DFT results

We ran DFT-LDA on a molybdenum dopant on a tantalum site in wolframite-type scandium tantalate (space group P2/c) (1 in 4) and found that its net spin moment of the cell is 1 μB and its largest spin moment on one atom is 0.716 μB.
We ran SCAN+rVV10 on Bi substituting for Mg in MgCdTe2 (space group Pmc21) (1 in 8) and found that its net spin moment of the cell is 0.995 μB and its largest spin moment on one atom is 0.334 μB.
When a neutral fluorine-site vacancy in SrRhF6 (strontium rhodium fluoride) (space group R-3m) (24-atom cell) is calculated with HISS, the net spin moment of the cell is 2 μB and the largest spin moment on one atom is 0.719 μB.
When a neutral francium-site vacancy (6-fold site) in Fr3LuF6 (francium lutetium fluoride) (space group I4/m) (30-atom cell) is calculated with N12, the net spin moment of the cell is 1 μB and the largest spin moment on one atom is 0.054 μB.